First-principles data

DFT-r2SCAN gives an O atom (bonded to 3 In and 1 Zn; 3.38 Å from the defect) at an O vacancy (charge 0; the missing O was bonded to 2 In and 2 Zn; nearest metals Zn at 1.6 Å, Zn at 1.7 Å, In at 2.0 Å, In at 2.3 Å and Ga at 3.3 Å) in amorphous In-Ga-Zn oxide (In:Ga:Zn = 5:1:3) (remark: such values missed their lab check; a learned potential made the glass; the structure isn't a minimum in HSE06) a quadrupole coupling C_Q of ¹⁷O of 1.96 MHz and a field-gradient asymmetry η of 0.82. DFT-r2SCAN predicts that an O atom (bonded to 2 Ga; 3.48 Å from the defect) at an O vacancy (charge +2; the missing O was bonded to 3 Ga; nearest metals Ga at 1.7 Å, Ga at 1.9 Å, Ga at 2.5 Å, Ga at 3.3 Å and Zn at 3.3 Å) in amorphous oxide of Ga and Zn in the atomic ratio 2:1 (remark: such values missed their lab check; a learned potential made the glass; includes a lasting rearrangement of the glass) has a quadrupole coupling C_Q of ¹⁷O of -5.63 MHz and a field-gradient asymmetry η of 0.34. DFT-r2SCAN predicts that an O atom (bonded to 2 In and 1 Ga at 1.81 to 2.22 Å) in amorphous multicomponent oxide with In, Ga and Zn cations in a mole ratio of 1:4:1 (undefected host, quenched structure no. 3) (remark: such values missed their lab check; a learned potential made the glass) has a quadrupole coupling C_Q of ¹⁷O of 4.38 MHz and a field-gradient asymmetry η of 0.54. DFT-r2SCAN gives an O atom (bonded to 1 In, 1 Ga and 2 Zn; 2.88 Å from the defect) at interstitial H (charge -1; as a hydroxyl; nearest metals Zn at 2.3 Å, In at 2.5 Å, Ga at 2.8 Å, In at 3.0 Å and Zn at 3.2 Å) in amorphous multicomponent oxide with In, Ga and Zn cations in a mole ratio of 5:1:6 (remark: such values missed their lab check; a learned potential made the glass; it may ionize in a larger cell; metals trap two of the electrons, and in HSE06 such forms are almost never as stable as charge +1; includes a lasting rearrangement of the glass) a quadrupole coupling C_Q of ¹⁷O of -2.05 MHz and a field-gradient asymmetry η of 0.41. DFT-r2SCAN gives an O atom (bonded to 1 In, 2 Ga and 1 Zn; 2.75 Å from the defect) at an O vacancy with one H 2.9 Å away (charge -1; as H on metal; the missing O was bonded to 1 In and 2 Ga; the metals nearest to the vacant site are Ga at 1.4 Å, Ga at 1.6 Å, In at 2.2 Å, Ga at 2.8 Å and Ga at 3.5 Å) in amorphous multicomponent oxide with In, Ga and Zn cations in a mole ratio of 2:3:1 (remark: such values missed their lab check; a learned potential made the glass; metals trap two of the electrons, and in HSE06 such forms are almost never as stable as charge +1) a quadrupole coupling C_Q of ¹⁷O of -3.11 MHz and a field-gradient asymmetry η of 0.89. HSE06 on r²SCAN geometries gives an O atom (bonded to 1 In and 3 Zn; 3.91 Å from the defect) at interstitial H (charge -1; as H on metal; nearest metals Zn at 1.7 Å, Zn at 1.7 Å, Zn at 2.1 Å, Zn at 2.6 Å and In at 3.1 Å) in amorphous oxide of In and Zn in the atomic ratio 1:5 (remark: such values missed their lab check; a learned potential made the glass; usually not the lowest form at this charge; the sign means little, as η is near 1) a quadrupole coupling C_Q of ¹⁷O of -2.24 MHz. LAK on r²SCAN geometries predicts that an O atom (bonded to 3 In and 1 Zn; 3.71 Å from the defect) at interstitial H (charge +1; as a hydroxyl; nearest metals Ga at 2.4 Å, In at 2.6 Å, In at 2.7 Å, Zn at 2.8 Å and In at 3.0 Å) in amorphous multicomponent oxide with In, Ga and Zn cations in a mole ratio of 3:1:1 (remark: such values missed their lab check; a learned potential made the glass) has a quadrupole coupling C_Q of ¹⁷O of 2.49 MHz. DFT-r2SCAN gives an O atom (bonded to 2 Ga and 1 Zn; 3.14 Å from the defect) at an O vacancy (charge 0; the missing O was bonded to 2 Ga and 1 Zn; nearest metals Ga at 1.5 Å, Ga at 1.6 Å, Zn at 2.4 Å, Ga at 3.3 Å and Zn at 3.5 Å) in amorphous multicomponent oxide with In, Ga and Zn cations in a mole ratio of 1:3:6 (remark: such values missed their lab check; a learned potential made the glass) a quadrupole coupling C_Q of ¹⁷O of 4.55 MHz and a field-gradient asymmetry η of 0.39. HSE06 on r²SCAN geometries gives an O atom (bonded to 1 In and 2 Zn at 1.92 to 2.17 Å) in amorphous oxide of In and Zn in the atomic ratio 2:1 (undefected host, quenched structure no. 3) (remark: such values missed their lab check; a learned potential made the glass) a quadrupole coupling C_Q of ¹⁷O of -2.03 MHz. DFT-r2SCAN gives an O atom (neighbours Zn at 2.01 Å (which has 5 O), In at 2.20 Å (6 O), In at 2.21 Å (6 O), In at 2.22 Å (4 O); 2.66 Å from the defect) at an O vacancy holding two H (charge 0; as two H on metals; the missing O was bonded to 3 In and 1 Zn; nearest metals In at 2.0 Å, Zn at 2.1 Å, In at 2.2 Å, In at 2.3 Å and Zn at 3.6 Å) in amorphous multicomponent oxide with In, Ga and Zn cations in a mole ratio of 2:1:2 (remark: such values missed their lab check; a learned potential made the glass) a quadrupole coupling C_Q of ¹⁷O of 3.15 MHz and a field-gradient asymmetry η of 0.63. DFT-r2SCAN predicts that an O atom (bonded to 1 Ga and 3 Zn; 3.87 Å from the defect) at an O vacancy (charge 0; the missing O was bonded to 2 Ga and 1 Zn; nearest metals Ga at 1.4 Å, Zn at 1.9 Å, Ga at 2.0 Å, Ga at 3.3 Å and Ga at 3.4 Å) in amorphous oxide of Ga and Zn in the atomic ratio 1:1 (remark: such values missed their lab check; a learned potential made the glass; the sign means little, as η is near 1) has a quadrupole coupling C_Q of ¹⁷O of -2.77 MHz and a field-gradient asymmetry η of 0.95. DFT-r2SCAN predicts that an O atom (bonded to 2 Ga and 1 Zn; 2.85 Å from the defect) at an O vacancy holding one H (charge +1; as H on metal; the missing O was bonded to 3 Ga; nearest metals Ga at 1.9 Å, Ga at 2.0 Å, Ga at 2.1 Å, Ga at 3.0 Å and Ga at 3.5 Å) in amorphous oxide of Ga and Zn in the atomic ratio 5:1 (remark: such values missed their lab check; a learned potential made the glass) has a quadrupole coupling C_Q of ¹⁷O of 5.40 MHz and a field-gradient asymmetry η of 0.40. DFT-r2SCAN gives an O atom (bonded to 2 In and 2 Zn; 2.84 Å from the defect) at an O vacancy holding two H (charge +2; as one H on metal and a hydroxyl; the missing O was bonded to 2 In and 2 Zn; nearest metals In at 1.9 Å, Zn at 2.1 Å, Zn at 2.2 Å, Ga at 3.1 Å and In at 3.2 Å) in amorphous In-Ga-Zn oxide (In:Ga:Zn = 1:1:4) (remark: such values missed their lab check; a learned potential made the glass) a quadrupole coupling C_Q of ¹⁷O of 2.10 MHz and a field-gradient asymmetry η of 0.65. DFT-r2SCAN gives an O atom (bonded to 1 In, 1 Ga and 1 Zn; 3.22 Å from the defect) at an O vacancy holding one H (charge -1; as H on metal; the missing O was bonded to 1 In and 2 Ga; nearest metals Ga at 1.9 Å, Ga at 1.9 Å, Zn at 3.0 Å, Ga at 3.1 Å and Ga at 3.2 Å) in amorphous In-Ga-Zn oxide (In:Ga:Zn = 1:2:1) (remark: such values missed their lab check; a learned potential made the glass; it may ionize in a larger cell; metals trap two of the electrons, and in HSE06 such forms are almost never as stable as charge +1; includes a lasting rearrangement of the glass) a quadrupole coupling C_Q of ¹⁷O of 6.37 MHz and a field-gradient asymmetry η of 0.33. LAK on r²SCAN geometries predicts that an O atom (bonded to 2 Ga and 2 Zn; 3.90 Å from the defect) at an O vacancy holding one H (charge +1; as H on metal; the missing O was bonded to 1 Ga and 2 Zn; nearest metals Ga at 1.8 Å, Zn at 1.9 Å, Zn at 2.6 Å, Zn at 3.4 Å and Ga at 3.4 Å) in amorphous oxide of Ga and Zn in the atomic ratio 1:2 (remark: such values missed their lab check; a learned potential made the glass) has a quadrupole coupling C_Q of ¹⁷O of -3.79 MHz. HSE06 on r²SCAN geometries predicts that an O atom (bonded to 3 Ga; 3.00 Å from the defect) at an O vacancy holding one H (charge +1; as H on metal; the missing O was bonded to 2 Ga and 1 Zn; nearest metals Ga at 1.8 Å, Ga at 1.9 Å, Zn at 2.2 Å, Ga at 2.9 Å and Zn at 3.4 Å) in amorphous multicomponent oxide with In, Ga and Zn cations in a mole ratio of 1:3:2 (remark: such values missed their lab check; a learned potential made the glass) has a quadrupole coupling C_Q of ¹⁷O of 6.14 MHz. HSE06 on r²SCAN geometries predicts that an O atom (bonded to 3 In and 1 Ga; 2.74 Å from the defect) at an O vacancy with one H 4.1 Å away (charge -1; as H on metal; the missing O was bonded to 1 In and 2 Ga; the metals nearest to the vacant site are In at 1.6 Å, In at 1.6 Å, In at 2.9 Å, In at 3.2 Å and Ga at 3.5 Å) in amorphous oxide of In and Ga in the atomic ratio 2:1 (remark: such values missed their lab check; a learned potential made the glass; metals trap two of the electrons, and in HSE06 such forms are almost never as stable as charge +1) has a quadrupole coupling C_Q of ¹⁷O of 1.75 MHz. HSE06 on r²SCAN geometries gives an O atom (bonded to 1 In and 3 Zn; 3.07 Å from the defect) at an O vacancy holding one H (charge -1; as H on metal; the missing O was bonded to 2 In and 2 Zn; nearest metals Zn at 1.9 Å, In at 2.1 Å, Zn at 2.7 Å, In at 3.0 Å and Ga at 3.2 Å) in amorphous multicomponent oxide with In, Ga and Zn cations in a mole ratio of 1:1:2 (remark: such values missed their lab check; a learned potential made the glass; metals trap two of the electrons, and in HSE06 such forms are almost never as stable as charge +1) a quadrupole coupling C_Q of ¹⁷O of 3.15 MHz. HSE06 on r²SCAN geometries predicts that an O atom (of a hydroxyl; neighbours Zn at 2.01 Å (which has 4 O), Zn at 2.05 Å (4 O), Zn at 2.16 Å (4 O); H at 1.002 Å; 1.0 Å from the defect) at interstitial H (charge +1; as a hydroxyl; nearest metals Zn at 2.3 Å, Zn at 2.3 Å, Zn at 2.4 Å, Zn at 2.6 Å and Zn at 2.9 Å) in amorphous oxide of Ga and Zn in the atomic ratio 1:5 (remark: such values missed their lab check; a learned potential made the glass) has a quadrupole coupling C_Q of ¹⁷O of -3.98 MHz and a field-gradient asymmetry η of 0.37. HSE06 on r²SCAN geometries predicts that an O atom (bonded to 4 Zn; 3.22 Å from the defect) at an O vacancy holding one H (charge -1; as H on metal; the missing O was bonded to 4 Zn; nearest metals Zn at 1.7 Å, Zn at 1.7 Å, Zn at 1.9 Å, Zn at 2.3 Å and Zn at 3.2 Å) in amorphous oxide of In and Zn in the atomic ratio 1:2 (remark: such values missed their lab check; a learned potential made the glass; it may ionize in a larger cell; metals trap two of the electrons, and in HSE06 such forms are almost never as stable as charge +1; the sign means little, as η is near 1) has a quadrupole coupling C_Q of ¹⁷O of -1.17 MHz. DFT-r2SCAN gives an O atom (neighbours Ga at 1.83 Å (which has 4 O), In at 2.04 Å (5 O), In at 2.12 Å (5 O); 2.56 Å from the defect) at interstitial H (charge -1; as H on metal; nearest metals Ga at 1.7 Å, In at 1.9 Å, Ga at 3.1 Å, Ga at 3.2 Å and In at 3.2 Å) in amorphous oxide of In and Ga in the atomic ratio 1:2 (remark: such values missed their lab check; a learned potential made the glass; usually not the lowest form at this charge; includes a lasting rearrangement of the glass) a quadrupole coupling C_Q of ¹⁷O of 5.50 MHz and a field-gradient asymmetry η of 0.34. DFT-r2SCAN gives an O atom (bonded to 1 In, 1 Ga and 1 Zn; 3.07 Å from the defect) at an O vacancy (charge +2; the missing O was bonded to 2 Ga and 2 Zn; nearest metals Ga at 2.1 Å, Zn at 2.2 Å, Zn at 2.4 Å, Ga at 2.4 Å and Zn at 3.2 Å) in amorphous multicomponent oxide with In, Ga and Zn cations in a mole ratio of 2:1:3 (remark: such values missed their lab check; a learned potential made the glass) a quadrupole coupling C_Q of ¹⁷O of 5.80 MHz and a field-gradient asymmetry η of 0.75. HSE06 on r²SCAN geometries gives an O atom (bonded to 3 In and 1 Zn; 3.60 Å from the defect) at interstitial H (charge -1; as a hydroxyl; nearest metals Zn at 2.2 Å, In at 2.4 Å, In at 2.5 Å, In at 2.7 Å and In at 3.1 Å) in amorphous oxide of In and Zn in the atomic ratio 5:1 (remark: such values missed their lab check; a learned potential made the glass; the structure isn't a minimum in HSE06; it may ionize in a larger cell; metals trap two of the electrons, and in HSE06 such forms are almost never as stable as charge +1; includes a lasting rearrangement of the glass) a quadrupole coupling C_Q of ¹⁷O of 2.86 MHz. DFT-r2SCAN predicts that an O atom (bonded to 4 In at 2.16 to 2.20 Å) in amorphous In2O3 (defect-free, quenched sample 6) (remark: such values missed their lab check; a learned potential made the glass) has a quadrupole coupling C_Q of ¹⁷O of 1.13 MHz and a field-gradient asymmetry η of 0.53. DFT-r2SCAN predicts that an O atom (bonded to 2 In and 2 Ga; 3.30 Å from the defect) at interstitial H (charge +1; as a hydroxyl; nearest metals Ga at 2.3 Å, Ga at 2.5 Å, In at 2.7 Å, In at 2.8 Å and Ga at 3.3 Å) in amorphous In-Ga oxide (In:Ga = 1:1) (remark: such values missed their lab check; a learned potential made the glass; includes a lasting rearrangement of the glass) has a quadrupole coupling C_Q of ¹⁷O of 2.82 MHz and a field-gradient asymmetry η of 0.70. HSE06 on r²SCAN geometries gives an O atom (bonded to 2 In and 1 Ga; 3.06 Å from the defect) at interstitial H (charge -1; as H on metal; nearest metals In at 1.8 Å, Ga at 2.4 Å, Ga at 2.9 Å, In at 2.9 Å and Zn at 3.0 Å) in amorphous In-Ga-Zn oxide (In:Ga:Zn = 3:2:1) (remark: such values missed their lab check; a learned potential made the glass; usually not the lowest form at this charge) a quadrupole coupling C_Q of ¹⁷O of 4.96 MHz. LAK on r²SCAN geometries predicts that an O atom (bonded to 3 Ga; 3.69 Å from the defect) at an O vacancy holding one H (charge +1; as H on metal; the missing O was bonded to 3 Ga; nearest metals Ga at 1.8 Å, Ga at 2.1 Å, Ga at 2.4 Å, Ga at 3.2 Å and Ga at 3.5 Å) in amorphous Ga2O3 (remark: such values missed their lab check; a learned potential made the glass) has a quadrupole coupling C_Q of ¹⁷O of 5.15 MHz. DFT-r2SCAN predicts that an O atom (bonded to 3 In and 1 Zn; 2.65 Å from the defect) at an O vacancy holding one H (charge -1; as H on metal; the missing O was bonded to 3 In and 1 Zn; nearest metals In at 2.1 Å, In at 2.1 Å, Zn at 2.2 Å, In at 2.6 Å and Zn at 3.7 Å) in amorphous In-Ga-Zn oxide (In:Ga:Zn = 10:1:1) (remark: such values missed their lab check; a learned potential made the glass; it may ionize in a larger cell; metals trap two of the electrons, and in HSE06 such forms are almost never as stable as charge +1) has a quadrupole coupling C_Q of ¹⁷O of 2.07 MHz and a field-gradient asymmetry η of 0.46. LAK on r²SCAN geometries gives an O atom (bonded to 3 In and 1 Zn; 3.85 Å from the defect) at an O vacancy (charge +2; the missing O was bonded to 2 In and 2 Zn; nearest metals Zn at 2.1 Å, In at 2.3 Å, Zn at 2.5 Å, In at 3.0 Å and In at 3.6 Å) in amorphous oxide of In and Zn in the atomic ratio 1:1 (remark: such values missed their lab check; a learned potential made the glass; includes a lasting rearrangement of the glass) a quadrupole coupling C_Q of ¹⁷O of 1.04 MHz.